DFT results

LiAlSiTe4 (space group I-4) was studied in the study of doping limits (r2SCAN+rVV10, against HSE06's band edges), where its p-type dopability limit above the valence band edge equals 0.58 eV, its n-type Fermi-level limit below EC equals 0.77 eV and its minimum of the electron and hole doping limits equals 0.58 eV.
the V₃Mn₅Si₁₆(103) surface (space group No. 139) was studied in r²SCAN, where its surface energy σ equals 1.9 J/m2.
CsGaF₃ (space group No. 225) was studied in r2SCAN+rVV10, where its mean atomic volume equals 17 Å3/atom.
Ba₂Ge (space group No. 62) was studied in r²SCAN, where its modulus of rigidity (G) equals 12 GPa and its Young's modulus of elasticity equals 32 GPa.
VSb2I2 (space group P-3m1) was studied in HSE06, where its calculated energy gap equals 1.7 eV.
Within r2SCAN+rVV10, MgSi₄C₄O (space group No. 160) is found to have a modulus of rigidity (G) of 173 GPa and a Young's modulus of elasticity of 406 GPa.
W₂Sb (space group No. 139) was studied in r²SCAN, where its magnetization M equals 0.0 μ_B/atom.
Ba₁₀CuB₅N₁₂ (space group No. 123) was studied in r²SCAN, where its magnetization M equals 0.0 μ_B/atom.